First-principles data

Compound	Symmetry	System	Functional	Result
Sn3Sc2N4	P-3m1	-	LDA	density of states within about 0.2 eV of the Fermi level 0.137 states/eV per atom
beta-WB	Cmcm	[010] axis strained uniaxially by -1.6%	PBEsol	density of states within about 0.2 eV of the Fermi level 0.386 states/eV per atom; mean Fermi velocity 6.671 10⁵ m/s; energy relative to the unstrained cell 3.206 meV/atom; uniaxial stress, positive in tension -6.674 GPa
NiCoZr2Si2	C2/m	[100] axis strained uniaxially by -0.75%	r2SCAN	density of states within about 0.2 eV of the Fermi level 0.525 states/eV per atom; energy relative to the unstrained cell 0.730 meV/atom; uniaxial stress, positive in tension -2.214 GPa
Au2NiMg3	P4/mmm	-	LDA	density of states within about 0.2 eV of the Fermi level 0.350 states/eV per atom